{"compound": "Ba2ScNbS6", "space_group": "R-3m", "method": "DFT-r2SCAN", "remark": "has imaginary modes", "most imaginary phonon frequency [cm-1]": -81}
{"compound": "La2GeWO8", "space_group": "I-4", "method": "DFT-r2SCAN", "remark": "has imaginary modes", "most imaginary phonon frequency [cm-1]": -55, "highest phonon frequency [cm-1]": 932}
{"compound": "Hf2Co", "space_group": "Fd-3m", "method": "DFT-r2SCAN", "remark": "has imaginary modes", "most imaginary phonon frequency [cm-1]": -41, "highest phonon frequency [cm-1]": 202}
{"compound": "HgTiO3", "space_group": "R-3c", "method": "DFT-r2SCAN", "remark": "has imaginary modes", "most imaginary phonon frequency [cm-1]": -160, "highest phonon frequency [cm-1]": 759}